First-principles data

AgCNS [R3m] (+0.5% [1-100] uniaxial strain) was studied in r2SCAN, where its min. optical phonon freq. at Γ (imag. as negative) equals 51.21 cm^-1, its ε_∞ (isotropic average) equals 3.357 and its isotropically averaged refractive index n(λ → ∞) equals 1.832.
Sn2C9Si [P3m1] was studied in HISS, where its volume per atom equals 9.6 Å^3/atom.